SiMe3(NHSiMe3) adsorbed on hydroxylated hexagonal La2O3(0001), with 10.0 OH per nm², coverage 0.83 per nm², intact
functional: r²SCAN+rVV10
remark: one of several forms of this termination; the surface is metastable, as it has a lower form; a bond of the surface opens
shortest bond from adsorbate H to surface La: 2.99 Å
shortest hydrogen bond (N-H···O, from the adsorbate's H to the acceptor): 1.83 Å
largest change in N-H bond length on adsorption: 0.029 Å